Computed values

We ran r2SCAN meta-GGA on Fe3Nb (space group Pm-3m) (lattice fixed to that of VFe3) and found that its mean density of states in a window of roughly ±0.2 eV centred on EF is 0.861 states/eV per atom, its average Fermi velocity is 2.589 10⁵ m/s, its electron spin polarization in an energy window around EF is -93.10 % and its highest spin moment of any atom is 1.992 μB.